RbCuCoSe₃ (space group P2₁/m) was studied in r²SCAN, where its avg. Bader charge (Rb) equals 0.80 e, its avg. Bader charge (Cu) equals 0.40 e, its avg. Bader charge (Co) equals 0.62 e and its avg. Bader charge (Se) equals -0.61 e. TmNiAl₄ (space group Cmcm) was studied in r²SCAN, where its avg. Bader charge (Tm) equals 1.43 e, its avg. Bader charge (Ni) equals -3.75 e and its avg. Bader charge (Al) equals 0.58 e. CaAg₂ZnIn (space group Imm2) was studied in r²SCAN, where its avg. Bader charge (Ca) equals 1.42 e, its avg. Bader charge (Ag) equals -0.58 e, its avg. Bader charge (Zn) equals -0.31 e and its avg. Bader charge (In) equals 0.05 e. CaMg2Ag (space group Cmcm) was studied in r²SCAN, where its avg. Bader charge (Ca) equals 1.32 e, its avg. Bader charge (Mg) equals 0.82 e and its avg. Bader charge (Ag) equals -2.96 e. Y₂Ru₂Ga (space group Immm) was studied in r²SCAN, where its avg. Bader charge (Y) equals 1.58 e, its avg. Bader charge (Ru) equals -1.46 e and its avg. Bader charge (Ga) equals -0.26 e. AgCoSe2 (space group C2/m) was studied in r²SCAN, where its avg. Bader charge (Ag) equals 0.23 e, its avg. Bader charge (Co) equals 0.62 e and its avg. Bader charge (Se) equals -0.42 e. Within r²SCAN, CsNaSnF6 (space group P312) is found to have an avg. Bader charge (Cs) of 0.96 e, an avg. Bader charge (Na) of 0.91 e, an avg. Bader charge (Sn) of 2.82 e and an avg. Bader charge (F) of -0.78 e. Within r2SCAN+rVV10, Tl2CeGeS4 (space group P2/m) is found to have an avg. Bader charge (Tl) of 0.59 e, an avg. Bader charge (Ce) of 1.92 e, an avg. Bader charge (Ge) of 0.93 e and an avg. Bader charge (S) of -1.01 e. Within r²SCAN, calcium thioaluminate (space group Cccm) is found to have an avg. Bader charge (Ca) of 1.59 e, an avg. Bader charge (Al) of 2.35 e and an avg. Bader charge (S) of -1.57 e. Sr₂LaRh₉ (space group R3̄m) was studied in r²SCAN, where its avg. Bader charge (Sr) equals 1.29 e, its avg. Bader charge (La) equals 1.61 e and its avg. Bader charge (Rh) equals -0.47 e. Within r²SCAN, YSc₂CBi (space group P4/mmm) is found to have an avg. Bader charge (Y) of 1.54 e, an avg. Bader charge (Sc) of 1.46 e, an avg. Bader charge (C) of -2.43 e and an avg. Bader charge (Bi) of -2.03 e. Zr₄NbRh₃ (space group P4/mmm) was studied in r²SCAN, where its avg. Bader charge (Zr) equals 1.35 e, its avg. Bader charge (Nb) equals -0.66 e and its avg. Bader charge (Rh) equals -1.58 e.